DFT results

Task: estimate the r2SCAN result for AgIrO6Pt (P-31c).
Answer: states at the Fermi level per eV per atom of its element (Ag 4d) 0.47, states at the Fermi level per eV per atom of its element (Pt 5d) 0.38, states at the Fermi level per eV per atom of its element (Ir 5d) 0.55 and states at the Fermi level per eV per atom of its element (O 2p) 0.25

Q: What does r²SCAN+rVV10 give for CrNbSe4 (P-6m2)?
A: The states at the Fermi level per eV per atom of its element (Cr 3d) is 0.73, the states at the Fermi level per eV per atom of its element (Nb 4d) is 0.21 and the states at the Fermi level per eV per atom of its element (Se 4p) is 0.19.

Q: What does r2SCAN give for AgAl7Ca2 (P4mm)?
A: The states at the Fermi level per eV per atom of its element (Ca 3d) is 0.24, the states at the Fermi level per eV per atom of its element (Ag 4d) is 0.036 and the states at the Fermi level per eV per atom of its element (Al 3p) is 0.19.

Q: What does r2SCAN give for AlAuPdTi (F-43m)?
A: The states at the Fermi level per eV per atom of its element (Ti 3d) is 1.32, the states at the Fermi level per eV per atom of its element (Pd 4d) is 0.25, the states at the Fermi level per eV per atom of its element (Au 5d) is 0.15 and the states at the Fermi level per eV per atom of its element (Al 3p) is 0.31.

Task: estimate the r2SCAN result for Ag5Ge2O6 (P-31m).
Answer: states at the Fermi level per eV per atom of its element (Ag 4d) 0.060, states at the Fermi level per eV per atom of its element (Ge 4s) 0.007, states at the Fermi level per eV per atom of its element (Ge 4p) 0.001 and states at the Fermi level per eV per atom of its element (O 2p) 0.11

Task: estimate the r2SCAN result for CoPt7 (Fm-3m).
Answer: states at the Fermi level per eV per atom of its element (Co 3d) 0.24 and states at the Fermi level per eV per atom of its element (Pt 5d) 0.96

Q: What does r2SCAN give for In2Mg2Rh (I41/amd)?
A: The states at the Fermi level per eV per atom of its element (Rh 4d) is 0.58, the states at the Fermi level per eV per atom of its element (In 5s) is 0.073 and the states at the Fermi level per eV per atom of its element (In 5p) is 0.51.

Task: estimate the r²SCAN+rVV10 result for Br2La2P (P-3m1).
Answer: states at the Fermi level per eV per atom of its element (La 5d) 0.65, states at the Fermi level per eV per atom of its element (La 4f) 0.091, states at the Fermi level per eV per atom of its element (P 3p) 0.046 and states at the Fermi level per eV per atom of its element (Br 4p) 0.040

Q: What does r2SCAN give for Al3CaZn2 (P6/mmm)?
A: The states at the Fermi level per eV per atom of its element (Ca 3d) is 0.40, the states at the Fermi level per eV per atom of its element (Zn 3d) is 0.016 and the states at the Fermi level per eV per atom of its element (Al 3p) is 0.32.

Q: What does r2SCAN give for Fe3Ni3Pt2 (Pmmm)?
A: The states at the Fermi level per eV per atom of its element (Fe 3d) is 0.44, the states at the Fermi level per eV per atom of its element (Ni 3d) is 0.41 and the states at the Fermi level per eV per atom of its element (Pt 5d) is 0.17.

Q: What does r2SCAN give for Sr3Ag2Au4 (C2/m)?
A: The states at the Fermi level per eV per atom of its element (Sr 4d) is 0.34, the states at the Fermi level per eV per atom of its element (Ag 4d) is 0.026 and the states at the Fermi level per eV per atom of its element (Au 5d) is 0.040.

Task: estimate the r2SCAN result for Pt5RuSc6 (Cmmm).
Answer: states at the Fermi level per eV per atom of its element (Sc 3d) 0.42, states at the Fermi level per eV per atom of its element (Ru 4d) 0.65 and states at the Fermi level per eV per atom of its element (Pt 5d) 0.28

Q: What does r2SCAN give for In4Mg2Y3 (C2/m)?
A: The states at the Fermi level per eV per atom of its element (Y 4d) is 0.94, the states at the Fermi level per eV per atom of its element (In 5s) is 0.016 and the states at the Fermi level per eV per atom of its element (In 5p) is 0.31.

Q: What does r2SCAN give for MoSi (Pnma)?
A: The states at the Fermi level per eV per atom of its element (Mo 4d) is 0.18 and the states at the Fermi level per eV per atom of its element (Si 3p) is 0.029.

Q: What does r2SCAN give for ordered ZrSn0.5Si0.5Te (P-4m2)?
A: The states at the Fermi level per eV per atom of its element (Zr 4d) is 0.31, the states at the Fermi level per eV per atom of its element (Sn 5s) is 0.011, the states at the Fermi level per eV per atom of its element (Sn 5p) is 0.060, the states at the Fermi level per eV per atom of its element (Si 3p) is 0.057, the states at the Fermi level per eV per atom of its element (Te 5s) is 0.003 and the states at the Fermi level per eV per atom of its element (Te 5p) is 0.045.

Task: estimate the r2SCAN result for Ag2Sc2Y (P4/mbm).
Answer: states at the Fermi level per eV per atom of its element (Y 4d) 1.36, states at the Fermi level per eV per atom of its element (Sc 3d) 1.29 and states at the Fermi level per eV per atom of its element (Ag 4d) 0.052

Task: estimate the r2SCAN result for η-carbide CCo2Mo4.
Answer: states at the Fermi level per eV per atom of its element (Mo 4d) 0.58, states at the Fermi level per eV per atom of its element (Co 3d) 0.46 and states at the Fermi level per eV per atom of its element (C 2p) 0.087

Task: estimate the r²SCAN+rVV10 result for Ge3SbSe6 (P21/m).
Answer: states at the Fermi level per eV per atom of its element (Ge 4s) 0.13, states at the Fermi level per eV per atom of its element (Ge 4p) 0.042, states at the Fermi level per eV per atom of its element (Sb 5s) 0.019, states at the Fermi level per eV per atom of its element (Sb 5p) 0.090 and states at the Fermi level per eV per atom of its element (Se 4p) 0.19

Task: estimate the r2SCAN result for Co2FeHf (R-3m).
Answer: states at the Fermi level per eV per atom of its element (Hf 5d) 0.74, states at the Fermi level per eV per atom of its element (Fe 3d) 0.58 and states at the Fermi level per eV per atom of its element (Co 3d) 0.85

Task: estimate the r2SCAN result for LaORuSb (P4/nmm).
Answer: states at the Fermi level per eV per atom of its element (La 5d) 0.066, states at the Fermi level per eV per atom of its element (La 4f) 0.015, states at the Fermi level per eV per atom of its element (Ru 4d) 0.87, states at the Fermi level per eV per atom of its element (Sb 5s) 0.003, states at the Fermi level per eV per atom of its element (Sb 5p) 0.14 and states at the Fermi level per eV per atom of its element (O 2p) 0.013

Q: What does r2SCAN give for IrMnNbNi (Pmmm)?
A: The states at the Fermi level per eV per atom of its element (Nb 4d) is 0.62, the states at the Fermi level per eV per atom of its element (Mn 3d) is 0.80, the states at the Fermi level per eV per atom of its element (Ni 3d) is 0.37 and the states at the Fermi level per eV per atom of its element (Ir 5d) is 0.29.

Q: What does r²SCAN+rVV10 give for GeHgSe (P21/m)?
A: The states at the Fermi level per eV per atom of its element (Hg 5d) is 0.004, the states at the Fermi level per eV per atom of its element (Ge 4s) is 0.009, the states at the Fermi level per eV per atom of its element (Ge 4p) is 0.033 and the states at the Fermi level per eV per atom of its element (Se 4p) is 0.025.

Task: estimate the r2SCAN result for AgCo5Y12 (Immm).
Answer: states at the Fermi level per eV per atom of its element (Y 4d) 0.68, states at the Fermi level per eV per atom of its element (Co 3d) 0.40 and states at the Fermi level per eV per atom of its element (Ag 4d) 0.033

Task: estimate the r2SCAN result for HfN4Sc5 (C2/m).
Answer: states at the Fermi level per eV per atom of its element (Sc 3d) 0.51, states at the Fermi level per eV per atom of its element (Hf 5d) 0.38 and states at the Fermi level per eV per atom of its element (N 2p) 0.045